Computed values

B on Si's site with added H near the HfO2/SiO2/Si0.75Ge0.25(001) interface, with Si0.75Ge0.25 strained to Si, 7.3 Å into the Si0.75Ge0.25 from interface 1, the upper (001) face of Si0.75Ge0.25 against SiO2 / HISS (remark: one site in one model; one charge is only metastable; the passivant doesn't stay bonded at the defect; the same calculation in HSE06 missed its lab check) / ε(0/-2) − E_VBM, Si0.75Ge0.25 1.43 eV / ε(-1/-2) − E_VBM, Si0.75Ge0.25 1.41 eV